{"formula": "gaseous La(OMe)2", "case": "name: dimethoxolanthanum", "xc": "binary-encounter-Bethe (BEB) theory on Hartree-Fock orbitals with an ωB97M-V threshold", "remark": "not checked against measurements; Hartree-Fock's electronic state may differ from DFT's", "total ionisation cross section σ_ion for 50 eV electrons [Å²]": 14.4, "total ionisation cross section σ_ion for 70 eV electrons [Å²]": 15.0, "total ionisation cross section σ_ion for 100 eV electrons [Å²]": 14.5, "total ionisation cross section σ_ion for 200 eV electrons [Å²]": 11.5, "total ionisation cross section σ_ion for 500 eV electrons [Å²]": 6.76, "total ionisation cross section σ_ion for 1000 eV electrons [Å²]": 4.11}
{"formula": "gaseous Cu(N2)", "case": "name: (dinitrogen)copper", "xc": "binary-encounter-Bethe (BEB) theory on Hartree-Fock orbitals with an ωB97M-V threshold", "remark": "not checked against measurements; Hartree-Fock's electronic state may differ from DFT's", "total ionisation cross section σ_ion for 50 eV electrons [Å²]": 5.73, "total ionisation cross section σ_ion for 70 eV electrons [Å²]": 6.18, "total ionisation cross section σ_ion for 100 eV electrons [Å²]": 6.24, "total ionisation cross section σ_ion for 200 eV electrons [Å²]": 5.53, "total ionisation cross section σ_ion for 500 eV electrons [Å²]": 3.74, "total ionisation cross section σ_ion for 1000 eV electrons [Å²]": 2.45}
{"formula": "gaseous CuCp2", "case": "name: bis(cyclopentadienyl)copper", "xc": "binary-encounter-Bethe (BEB) theory on Hartree-Fock orbitals with an ωB97M-V threshold", "remark": "not checked against measurements; its ionization threshold is unsure; Hartree-Fock's electronic state may differ from DFT's", "total ionisation cross section σ_ion for 50 eV electrons [Å²]": 22.5, "total ionisation cross section σ_ion for 70 eV electrons [Å²]": 23.9, "total ionisation cross section σ_ion for 100 eV electrons [Å²]": 23.5, "total ionisation cross section σ_ion for 200 eV electrons [Å²]": 19.0, "total ionisation cross section σ_ion for 500 eV electrons [Å²]": 11.5, "total ionisation cross section σ_ion for 1000 eV electrons [Å²]": 7.11}
{"formula": "gaseous Ir(iPr-amd)", "case": "name: (N,N'-diisopropylacetamidinato)iridium", "xc": "binary-encounter-Bethe (BEB) theory on Hartree-Fock orbitals with an ωB97M-V threshold", "remark": "not checked against measurements; Hartree-Fock's electronic state may differ from DFT's", "total ionisation cross section σ_ion for 50 eV electrons [Å²]": 31.4, "total ionisation cross section σ_ion for 70 eV electrons [Å²]": 33.0, "total ionisation cross section σ_ion for 100 eV electrons [Å²]": 32.0, "total ionisation cross section σ_ion for 200 eV electrons [Å²]": 25.4, "total ionisation cross section σ_ion for 500 eV electrons [Å²]": 14.9, "total ionisation cross section σ_ion for 1000 eV electrons [Å²]": 9.05}